With r²SCAN, we obtain for Pb₃CdSe₄ (C2/m, No. 12) (remark: doubtful) an average electron effective mass of 0.22 m_0.
Calculations on Cu2AlInW4O16 (C2) with GGA-PBEsol yield an average electron effective mass of 1.57 m_0.
Calculations on ordered AlAs₀.₂₅Sb₀.₇₅ (R3m, No. 160) with TASK yield an average electron effective mass of 0.19 m_0.
With GGA-PBEsol, we obtain for Li2HgSiSe2Te2 (Fmm2) (remark: doubtful) an average electron effective mass of 0.18 m_0.
With HSE, we obtain for ordered Sn₀.₅Ge₀.₅S₀.₂₅Se₀.₇₅ (R3m, No. 160) an average electron effective mass of 0.30 m_0.
With r2SCAN+D3(BJ), we obtain for ordered BiSI₀.₇₅Cl₀.₂₅ (Cm, No. 8) an average electron effective mass of 0.61 m_0.
Calculations on SrAl₂Bi₂ (P6₃/mmc, No. 194) with TASK yield an average electron effective mass of 0.06 m_0.
With r²SCAN, we obtain for Sr6ZrO8 (Fm-3m) an average electron effective mass of 0.53 m_0.
Calculations on zinc titanium nitride (ZnTiN₂) (P3m1, No. 156) with GLLB-SC yield an average electron effective mass of 1.96 m_0.
With TASK, we obtain for CsTiO6Br (P312) an average electron effective mass of 0.96 m_0.
Calculations on Fr2MnI2Cl4 (I4/mmm) with HISS yield an average electron effective mass of 0.69 m_0.
With r²SCAN, we obtain for Be₂Ge₂PBiAs₂ (C2, No. 5) an average electron effective mass of 0.36 m_0.
With r²SCAN, we obtain for Na₂H₂SSe (Pm, No. 6) an average electron effective mass of 0.33 m_0.
With LDA, we obtain for ordered Ga₀.₂Al₀.₈P (I-4, No. 82) (remark: doubtful) an average electron effective mass of 0.33 m_0.
Calculations on Fr₂NaTl₃Cl₆ (Amm2, No. 38) with HLE17 yield an average electron effective mass of 0.68 m_0.
Calculations on AsSb₃Se₄Te₂ (R3m, No. 160) with LDA (remark: doubtful: the gap is so narrow that the bands may be inverted) yield an average electron effective mass of 0.14 m_0.
With r²SCAN, we obtain for CuAu-ordered Ga₀.₅Al₀.₅N (at 4 GPa) an average electron effective mass of 0.27 m_0.
Calculations on ordered LiCaP₀.₅As₀.₅ (P-6m2, No. 187) with HSE yield an average electron effective mass of 0.46 m_0.
Calculations on RbSrCO₃F (P-6m2, No. 187) (on the lattice of KSrCO3F) with MS2 yield an average electron effective mass of 0.57 m_0.
Calculations on Cs₂SCl₆ (Fm-3m, No. 225) with r²SCAN yield an average electron effective mass of 0.69 m_0.
With BEEF-vdW, we obtain for BiSbSe₃ (Pmn2₁, No. 31) an average electron effective mass of 0.28 m_0.
With r²SCAN, we obtain for BaSrGe (F-43m, No. 216) an average electron effective mass of 1.10 m_0.
Calculations on NaYIn₂I₆ (R3, No. 146) with r2SCAN+rVV10 yield an average electron effective mass of 1.31 m_0.
Calculations on MgHgZn2Te2Se2 (C2) with r2SCAN+D4 yield an average electron effective mass of 0.12 m_0.